DFT results

MACE-MPA-0 (machine-learned potential) run on BaPbHf2O6 (Pmm2) finished: frequency of the lowest Γ-point optical mode (negative values denote imaginary frequencies) = 28.86 cm⁻¹
PET-OMat-S (machine-learned potential) run on Nb3AlN4 (No. 187) finished: frequency of the lowest Γ-point optical mode (negative values denote imaginary frequencies) = 56.18 cm⁻¹
SevenNet-0 (machine-learned potential) run on Bi2CrIrO6 (No. 99) finished: frequency of the lowest Γ-point optical mode (negative values denote imaginary frequencies) = -137.2 cm⁻¹
MACE-MPA-0 (machine-learned potential) run on Al3In (Pm-3m) finished: frequency of the lowest Γ-point optical mode (negative values denote imaginary frequencies) = 100.2 cm⁻¹
PET-MAD-S 1.6 (machine-learned potential) run on rocksalt LiCl (No. 225), ε_biax = -2% in the (001) plane finished: frequency of the lowest Γ-point optical mode (negative values denote imaginary frequencies) = 144.5 cm⁻¹
SevenNet-l3i5 (machine-learned potential) run on GaAlO3 (No. 161), uniaxially strained by -3% along [0001] finished: frequency of the lowest Γ-point optical mode (negative values denote imaginary frequencies) = 177.7 cm⁻¹
PET-OMat-S (machine-learned potential) run on La2TiFeO6 (No. 123) finished: frequency of the lowest Γ-point optical mode (negative values denote imaginary frequencies) = -74.45 cm⁻¹
SevenNet-l3i5 (machine-learned potential) run on ordered AlTa0.5Nb0.5O4 (No. 8) finished: frequency of the lowest Γ-point optical mode (negative values denote imaginary frequencies) = 99.74 cm⁻¹
SevenNet-0 (machine-learned potential) run on Ti2NbVO8 (No. 47) finished: frequency of the lowest Γ-point optical mode (negative values denote imaginary frequencies) = -160.7 cm⁻¹
PET-OMAD-S (machine-learned potential) run on Ag6InAuS4 (No. 148) finished: frequency of the lowest Γ-point optical mode (negative values denote imaginary frequencies) = 19.22 cm⁻¹
PW91 run on ordered In0.5Ga0.5P0.5Sb0.5 (No. 160) finished: frequency of the lowest Γ-point optical mode (negative values denote imaginary frequencies) = 48.90 cm⁻¹
GGA-PBEsol run on Ba2SbI (P3m1) finished: frequency of the lowest Γ-point optical mode (negative values denote imaginary frequencies) = 44.29 cm⁻¹
MACE-MPA-0 (machine-learned potential) run on NaSn3 (Pm-3m), +2.4% uniaxial strain along [001] finished: frequency of the lowest Γ-point optical mode (negative values denote imaginary frequencies) = 26.14 cm⁻¹
SevenNet-l3i5 (machine-learned potential) run on Ir6PbGe (P-6m2) finished: frequency of the lowest Γ-point optical mode (negative values denote imaginary frequencies) = -42.31 cm⁻¹
MACE-MPA-0 (machine-learned potential) run on Ag5InPO6 (No. 149) finished: frequency of the lowest Γ-point optical mode (negative values denote imaginary frequencies) = 40.61 cm⁻¹
PBE+D3(BJ) run on wurtzite AlAs (No. 186) finished: frequency of the lowest Γ-point optical mode (negative values denote imaginary frequencies) = 67.09 cm⁻¹, average high-frequency dielectric constant = 9.329 [experimental value: AlAs (zincblende, F-43m): electronic permittivity = 8.18]
GGA-PBEsol run on PbSrSn2O6 (No. 123) finished: frequency of the lowest Γ-point optical mode (negative values denote imaginary frequencies) = -90.44 cm⁻¹, average high-frequency dielectric constant = 5.154, mean long-wavelength refractive index = 2.270, optical birefringence (extraordinary minus ordinary) = -0.044
SevenNet-0 (machine-learned potential) run on HfSSe, 2D slab, uniaxial Δa/a0 = +0.8%, with a the shortest lattice vector finished: frequency of the lowest Γ-point optical mode (negative values denote imaginary frequencies) = 51.45 cm⁻¹
GGA-PBEsol run on VMoSi4 (No. 65) finished: frequency of the lowest Γ-point optical mode (negative values denote imaginary frequencies) = 196.7 cm⁻¹
GGA-PBEsol run on AlGa3P4 (P-43m), -1.2% biaxial strain in the (001) plane finished: frequency of the lowest Γ-point optical mode (negative values denote imaginary frequencies) = 93.54 cm⁻¹, average high-frequency dielectric constant = 9.964, mean long-wavelength refractive index = 3.157
PET-MAD-S 1.6+D3(BJ) (machine-learned potential) run on C3Si3N8 (No. 166) finished: frequency of the lowest Γ-point optical mode (negative values denote imaginary frequencies) = -532.6 cm⁻¹
SevenNet-l3i5 (machine-learned potential) run on NbVW2 (No. 10) finished: frequency of the lowest Γ-point optical mode (negative values denote imaginary frequencies) = 94.27 cm⁻¹
PET-OMat-S (machine-learned potential) run on 4H-Ge, ε_biax = +2.4% in the (0001) plane finished: frequency of the lowest Γ-point optical mode (negative values denote imaginary frequencies) = 47.76 cm⁻¹
GGA-PBE run on YCl3, 2D slab finished: frequency of the lowest Γ-point optical mode (negative values denote imaginary frequencies) = 49.06 cm⁻¹